Calculated properties

Task: estimate the r²SCAN+D4 result for Ta7Nb6Te26 [R-3c].
Answer: net spin moment 0.00 μB per atom

Q: What does r²SCAN give for Ti6O7 [R-3] (remark: the magnetic order is undecided)?
A: The net spin moment is 0.00 μB per atom.

Q: What does MS2 give for Al3Zn3Pt5Ir [P3m1]?
A: The net spin moment is 0.00 μB per atom.

Q: What does r²SCAN+U give for Co3O4(OH)2 [Pnma]?
A: The net spin moment is 0.00 μB per atom.

Task: estimate the HSE06 result for Cs4GeO4 [C2/c].
Answer: net spin moment 0.00 μB per atom

Q: What does r²SCAN give for zincblende GeC?
A: The net spin moment is 0.00 μB per atom.

Q: What does HSE06 give for ZnInAlO4 [Cmcm]?
A: The net spin moment is 0.00 μB per atom.

Q: What does r²SCAN+U give for VTiO4 [P-42_1m]?
A: The net spin moment is 0.00 μB per atom.

Q: What does r²SCAN give for Ca2SrSiO5 [P-4c2]?
A: The net spin moment is 0.00 μB per atom.

Q: What does r²SCAN give for La3GaN [Imma]?
A: The net spin moment is 0.00 μB per atom.

Q: What does HSE06 give for Mn16BeSr7F48 [Cm] (remark: the magnetic order is undecided)?
A: The net spin moment is 0.00 μB per atom.

Task: estimate the r²SCAN+rVV10 result for Bi2Pb2O4Se [I4/mmm].
Answer: net spin moment 0.00 μB per atom

Task: estimate the r²SCAN result for pyrochlore Ir2Cd2O7 (remark: the magnetic order is undecided).
Answer: net spin moment 0.08 μB per atom

Q: What does r²SCAN+rVV10 give for ZnCuAgSiS4 [I-4]?
A: The net spin moment is 0.00 μB per atom.

Task: estimate the r²SCAN result for NbSc4Sr2Ba3O13 [P2/m] (remark: the magnetic order is undecided).
Answer: net spin moment 0.04 μB per atom

Task: estimate the r²SCAN+rVV10 result for V2O5 [P4/n].
Answer: net spin moment 0.00 μB per atom

Q: What does r²SCAN give for EuLiAs [Pnma]?
A: The net spin moment is 2.33 μB per atom.

Task: estimate the r²SCAN result for NaCu4Cd2Ga5 [P4/mbm].
Answer: net spin moment 0.00 μB per atom

Q: What does r²SCAN give for PtCo2NaGeO8 [C2/m] (remark: the magnetic order is undecided)?
A: The net spin moment is 0.08 μB per atom.

Task: estimate the r²SCAN result for Ir5Co2Ge [Amm2].
Answer: net spin moment 0.00 μB per atom

Q: What does r²SCAN give for Ga12PdLa4 [Im-3m]?
A: The net spin moment is 0.00 μB per atom.

Task: estimate the GGA-PBEsol result for Ta4ZrAs [P4/nmm].
Answer: net spin moment 0.00 μB per atom

Task: estimate the r²SCAN+rVV10 result for AgTaF6 [Ia-3].
Answer: net spin moment 0.00 μB per atom

Task: estimate the r²SCAN result for Pt4KSi4 [I422].
Answer: net spin moment 0.00 μB per atom